We ran GGA-PBEsol on KGaGeS$_{4}$ (I-4, No. 82) and found that its calculated band-gap energy is 2.78 eV.

When In4Se3S3 (Cm) is calculated with RS-DDH, the calculated band-gap energy is 1.61 eV.